Calculated properties

Task: estimate the r2SCAN+rVV10 result for Br6CaGeLi2 (C2/c, monoclinic).
Answer: CBM effective mass 1.40 m_e

Task: estimate the r²SCAN result for AlCu2Fe (P4/mmm, tetragonal).
Answer: ΔEf -0.11 eV atom⁻¹

Task: estimate the r²SCAN result for CaNi2Sn (P6_3/mmc, hexagonal).
Answer: density of states at the Fermi level with spin-orbit coupling 0.53 per eV per atom

Task: estimate the r²SCAN result for Nb6CoAl (Pm-3).
Answer: imaginary part of the dielectric constant due to interband transitions at 3 eV 18 and imaginary part of the dielectric constant due to interband transitions at 5 eV 11